DFT results

Within r²SCAN+rVV10, BeSb2 [C2/c] is found to have a bulk modulus divided by modulus of rigidity of 1.53, a longitudinal sound velocity v_L of 4.45 km s⁻¹, a transverse sound velocity of 2.63 km s⁻¹, a mean sound speed of 2.92 km s⁻¹, a Debye temperature of 294 K and a lower limit of lattice thermal conductivity of 0.62 W m⁻¹ K⁻¹.
Within r²SCAN, La2Pd4GeP3 [P4mm] is found to have a mean ε2 over 800–2500 nm (interband only, no Drude term) of 19.
K2W(O2)4 [R-3c] was studied in r²SCAN, where its electric field gradient V_zz at W equals -16.4 ×10²¹ V/m² and its EFG asymmetry (W) equals 0.08.
RbK6O2 [Ibam] was studied in r²SCAN+rVV10, where its formation energy per atom equals -0.8 eV per atom.
Within r²SCAN+rVV10, Tl3La2CeSe6 [C2/m] is found to have a net magnetization of 0.1 μB per atom.
Within r²SCAN, Ho5Rh3 [P63/mcm] is found to have a Ho 5d partial density of states at the Fermi level per eV per Ho atom of 0.73 and a Rh 4d partial density of states at the Fermi level per eV per Rh atom of 0.26.
Na2Sr3NpS6 [C2/m] was studied in r²SCAN+rVV10, where its magnitude of the Np spin magnetic moment with spin-orbit coupling equals 2.80 μ_B.
Ba6La2Co4O15 [Cc] was studied in r²SCAN+U, where its electron occupation of the 5p subshell per barium atom equals 5.9, its VBM-referenced center of mass of the occupied Ba 5p partial DOS equals -11.33 eV, its electron occupation of the 5d subshell per lanthanum atom equals 1.2, its VBM-referenced center of mass of the occupied La 5d partial DOS equals -2.73 eV, its electron occupation of the 4f subshell per lanthanum atom equals 0.2 and its VBM-referenced center of mass of the occupied La 4f partial DOS equals -1.78 eV.
Within r²SCAN+rVV10, PbS3 [P21/m] is found to have a modulus of elasticity in shear of 12.7 GPa, a tensile modulus of 31.4 GPa, a Poisson's ratio of 0.24, a ρ_calc of 4.95 g/cm³, a bulk modulus (K) of 17.4 GPa and an A_U of 2.4.
Ta5Ga [Cmmm] was studied in r²SCAN, where its electric field gradient V_zz at Ga equals 0.99 ×10²¹ V/m², its EFG asymmetry (Ga) equals 0.30, its magnitude of C_Q(Ga) equals 4.10 MHz and its position of the highest-frequency peak in the gallium NQR spectrum equals 2.08 MHz.
K3Sc(PO4)2 [P-3] was studied in r²SCAN, where its electron occupation of the 3p subshell per potassium atom equals 6.0, its VBM-referenced center of mass of the occupied K 3p partial DOS equals -11.33 eV, its electron occupation of the 3d subshell per scandium atom equals 1.2, its VBM-referenced center of mass of the occupied Sc 3d partial DOS equals -3.53 eV, its electron occupation of the 3p subshell per phosphorus atom equals 1.1 and its VBM-referenced center of mass of the occupied P 3p partial DOS equals -4.72 eV.
BaNiPuSe3 [Cmcm] was studied in r²SCAN+rVV10, where its nearest-neighbour Ni–Se distance equals 2.42 Å, its nearest-neighbour Pu–Se distance equals 2.79 Å and its nearest-neighbour Ba–Se distance equals 3.22 Å.